When an O atom (in C6H17N2OZr; bonded to H and Zr; accepting an H bond from O) of the adsorbed product of the step O-Zr(NEtMe)3* + H2O → O-Zr(NEtMe)2(OH)* + HNEtMe (earlier: Zr(NEtMe)4 binds at O-H and loses NEtMe as HNEtMe) on SiO2(101) (α-cristobalite, single SiOH: 4.9 nm⁻²) (coverage 0.61 per nm²) is calculated with r²SCAN+rVV10 (remark: the product may have lower forms), the bond distance R(O–H) is 0.96 Å, the bond distance R(O–Zr) is 2.03 Å, the H···A contact length of the accepted hydrogen bond (D = O) is 1.65 Å and the perpendicular height above the outermost heavy atom of the adsorbate-free substrate is 1.4 Å.
We ran r²SCAN-D4//ωB97X-D3(BJ) on gaseous InH2Ph (name: dihydrido(phenyl)indium) (remark: not checked against measurements) and found that its vertical ionization energy is 8.97 eV, its adiabatic ionization energy is 8.23 eV, its EA_vert is 0.56 eV, its adiabatic electron affinity (EA_a) is 0.80 eV and its first VDE of the corresponding monoanion is 1.42 eV.
When the reaction Al(Me-amd)I2* → Al(Me-amd)I* + I* on Al/Sc-terminated Al3Sc(111) (Me-amd: N,N'-dimethylacetamidinate) is calculated with rev-vdW-DF2, the stretched Al-I bond length in the TS geometry (bond breaking) is 3.93 Å, the ν‡ (magnitude of the imaginary frequency, fixed slab) is 18 cm^-1, the net atomic Bader charges summed over the adsorbate in the transition state is -0.89 e and the zero-point energy correction to the forward activation energy is 0.00 eV.
When the aluminum–hafnium neutral-atom pair in isolation (lowest electronic state found, relative to the separate atoms) is calculated with scalar-relativistic CCSD(T) (remark: not checked against measurements; lacks spin-orbit coupling, which matters here; less sure, as one determinant describes the pair poorly), the pair interaction energy at an interatomic distance of 2 Å is 1.103 eV.